Simulation summary

Formula & Case & Method & Remark & Electron-impact total ionization cross section (TICS) at 70 eV [Å²] & Electron-impact total ionization cross section (TICS) at 100 eV [Å²] & Electron-impact total ionization cross section (TICS) at 200 eV [Å²] & Electron-impact total ionization cross section (TICS) at 500 eV [Å²] & Electron-impact total ionization cross section (TICS) at 1000 eV [Å²] \\
\hline
gaseous [AlMe2(OiPr)]2 & name: isopropoxodimethylaluminium dimer & binary-encounter-Bethe (BEB) theory on Hartree-Fock orbitals with an ωB97M-V threshold & not checked against measurements & 34.9 & 34.1 & 27.2 & 15.9 & 9.66 \\
gaseous B(SiH3)3 & name: tris(silyl)borane & binary-encounter-Bethe (BEB) theory on Hartree-Fock orbitals with an ωB97M-V threshold & not checked against measurements & 15.3 & 14.1 & 10.4 & 5.74 & 3.39 \\
gaseous SeCl(OMe) & name: chloro(methoxo)selenium & binary-encounter-Bethe (BEB) theory on Hartree-Fock orbitals with an ωB97M-V threshold & not checked against measurements & 11.0 & 10.7 & 8.42 & 4.92 & 2.97 \\
gaseous B(NH2)3 & name: triaminoborane & binary-encounter-Bethe (BEB) theory on Hartree-Fock orbitals with an ωB97M-V threshold & not checked against measurements & 9.72 & 9.57 & 7.71 & 4.58 & 2.79 \\
gaseous AlBr3(NCMe) & name: (acetonitrile)tribromoaluminium & binary-encounter-Bethe (BEB) theory on Hartree-Fock orbitals with an ωB97M-V threshold & not checked against measurements & 20.5 & 19.3 & 14.6 & 8.28 & 4.95 \\
gaseous SbHMe & name: hydrido(methyl)antimony & binary-encounter-Bethe (BEB) theory on Hartree-Fock orbitals with an ωB97M-V threshold & not checked against measurements & 8.35 & 7.69 & 5.65 & 3.13 & 1.85 \\
gaseous AlMe3 & name: trimethylaluminium (TMA) & binary-encounter-Bethe (BEB) theory on Hartree-Fock orbitals with an ωB97M-V threshold & not checked against measurements & 12.5 & 11.9 & 9.15 & 5.22 & 3.12 \\
gaseous GeMe3(SiH3) & name: trimethyl(silyl)germane & binary-encounter-Bethe (BEB) theory on Hartree-Fock orbitals with an ωB97M-V threshold & not checked against measurements & 16.7 & 15.8 & 12.0 & 6.82 & 4.08 \\
gaseous Pd(allyl)(OH) & name: (allyl)(hydroxo)palladium & binary-encounter-Bethe (BEB) theory on Hartree-Fock orbitals with an ωB97M-V threshold & not checked against measurements; Hartree-Fock's electronic state may differ from DFT's & 13.9 & 13.9 & 11.6 & 7.10 & 4.38 \\
gaseous Mo(iPr)Cl5 & name: pentachloro(isopropyl)molybdenum & binary-encounter-Bethe (BEB) theory on Hartree-Fock orbitals with an ωB97M-V threshold & not checked against measurements; Hartree-Fock's electronic state may differ from DFT's & 26.8 & 26.0 & 20.5 & 11.9 & 7.19 \\
gaseous WF3 & name: tungsten trifluoride & binary-encounter-Bethe (BEB) theory on Hartree-Fock orbitals with an ωB97M-V threshold & not checked against measurements; Hartree-Fock's electronic state may differ from DFT's; a ground state's spin is unsure & 7.15 & 7.48 & 6.68 & 4.35 & 2.75 \\
gaseous CH2FCHF & name: 1,2-difluoroethyl radical & binary-encounter-Bethe (BEB) theory on Hartree-Fock orbitals with an ωB97M-V threshold & not checked against measurements & 5.86 & 6.17 & 5.47 & 3.50 & 2.20 \\
gaseous TaH2F & name: fluorodihydridotantalum & binary-encounter-Bethe (BEB) theory on Hartree-Fock orbitals with an ωB97M-V threshold & not checked against measurements; Hartree-Fock's electronic state may differ from DFT's & 6.95 & 6.74 & 5.41 & 3.25 & 1.99 \\
gaseous As(vinyl)3 & name: trivinylarsine & binary-encounter-Bethe (BEB) theory on Hartree-Fock orbitals with an ωB97M-V threshold & not checked against measurements & 18.3 & 17.6 & 13.6 & 7.82 & 4.70 \\
gaseous SnMe(OMe)3 & name: trimethoxo(methyl)tin & binary-encounter-Bethe (BEB) theory on Hartree-Fock orbitals with an ωB97M-V threshold & not checked against measurements & 19.2 & 19.1 & 15.6 & 9.32 & 5.69 \\
gaseous Ir(thd)(CO)2 & name: dicarbonyl(2,2,6,6-tetramethyl-3,5-heptanedionato)iridium & binary-encounter-Bethe (BEB) theory on Hartree-Fock orbitals with an ωB97M-V threshold & not checked against measurements; Hartree-Fock's electronic state may differ from DFT's & 38.2 & 38.1 & 31.3 & 18.9 & 11.6 \\
gaseous SiF2(NH2) & name: amidodifluorosilicon & binary-encounter-Bethe (BEB) theory on Hartree-Fock orbitals with an ωB97M-V threshold & not checked against measurements & 6.44 & 6.64 & 5.76 & 3.64 & 2.27 \\
gaseous Ti(MeCp)Cl3 & name: trichloro(methylcyclopentadienyl)titanium & binary-encounter-Bethe (BEB) theory on Hartree-Fock orbitals with an ωB97M-V threshold & not checked against measurements; Hartree-Fock's electronic state may differ from DFT's & 24.3 & 23.7 & 18.8 & 11.0 & 6.67 \\
gaseous WCl3 & name: tungsten trichloride & binary-encounter-Bethe (BEB) theory on Hartree-Fock orbitals with an ωB97M-V threshold & not checked against measurements; Hartree-Fock's electronic state may differ from DFT's & 13.7 & 13.2 & 10.3 & 5.99 & 3.61 \\
gaseous Te(tBu) & name: (tert-butyl)tellurium & binary-encounter-Bethe (BEB) theory on Hartree-Fock orbitals with an ωB97M-V threshold & not checked against measurements & 15.8 & 15.0 & 11.4 & 6.51 & 3.90 \\
gaseous InH3(SMe2) & name: (dimethyl sulfide)trihydridoindium & binary-encounter-Bethe (BEB) theory on Hartree-Fock orbitals with an ωB97M-V threshold & not checked against measurements & 14.6 & 14.0 & 11.1 & 6.52 & 3.98 \\
gaseous MoCl2Br3 & name: tribromodichloromolybdenum & binary-encounter-Bethe (BEB) theory on Hartree-Fock orbitals with an ωB97M-V threshold & not checked against measurements; its ionization threshold is unsure; Hartree-Fock's electronic state may differ from DFT's & 20.9 & 20.0 & 15.4 & 8.82 & 5.29 \\
gaseous Te(CF3)Cl & name: chloro(trifluoromethyl)tellurium & binary-encounter-Bethe (BEB) theory on Hartree-Fock orbitals with an ωB97M-V threshold & not checked against measurements & 11.1 & 11.1 & 9.19 & 5.65 & 3.50 \\
gaseous NbBr3 & name: niobium tribromide & binary-encounter-Bethe (BEB) theory on Hartree-Fock orbitals with an ωB97M-V threshold & not checked against measurements; Hartree-Fock's electronic state may differ from DFT's & 15.7 & 14.8 & 11.2 & 6.38 & 3.82 \\
gaseous BFI & name: fluoroiodoboron & binary-encounter-Bethe (BEB) theory on Hartree-Fock orbitals with an ωB97M-V threshold & not checked against measurements & 7.60 & 7.20 & 5.55 & 3.22 & 1.95 \\
gaseous (CH2SiH2)2 & name: 1,3-disilacyclobutane & binary-encounter-Bethe (BEB) theory on Hartree-Fock orbitals with an ωB97M-V threshold & not checked against measurements & 13.0 & 12.2 & 9.28 & 5.24 & 3.13 \\
gaseous WF2Cl3 & name: trichlorodifluorotungsten & binary-encounter-Bethe (BEB) theory on Hartree-Fock orbitals with an ωB97M-V threshold & not checked against measurements; Hartree-Fock's electronic state may differ from DFT's & 13.8 & 13.8 & 11.4 & 6.91 & 4.25 \\
gaseous IrCl & name: iridium monochloride & binary-encounter-Bethe (BEB) theory on Hartree-Fock orbitals with an ωB97M-V threshold & not checked against measurements; its ionization threshold is unsure; Hartree-Fock's electronic state may differ from DFT's & 9.43 & 9.10 & 7.21 & 4.24 & 2.57 \\
gaseous Nb(NH2)5 & name: pentaamidoniobium & binary-encounter-Bethe (BEB) theory on Hartree-Fock orbitals with an ωB97M-V threshold & not checked against measurements; Hartree-Fock's electronic state may differ from DFT's & 17.7 & 17.5 & 14.1 & 8.41 & 5.13 \\
gaseous SiF3(NH3) & name: amminetrifluorosilicon & binary-encounter-Bethe (BEB) theory on Hartree-Fock orbitals with an ωB97M-V threshold & not checked against measurements & 7.69 & 8.06 & 7.14 & 4.58 & 2.89 \\
gaseous Al(SiH3)3 & name: tris(silyl)aluminium & binary-encounter-Bethe (BEB) theory on Hartree-Fock orbitals with an ωB97M-V threshold & not checked against measurements & 16.9 & 15.5 & 11.2 & 6.08 & 3.57 \\
gaseous TeCl(SH) & name: chloro(sulfanyl)tellurium & binary-encounter-Bethe (BEB) theory on Hartree-Fock orbitals with an ωB97M-V threshold & not checked against measurements & 11.9 & 11.1 & 8.21 & 4.56 & 2.70 \\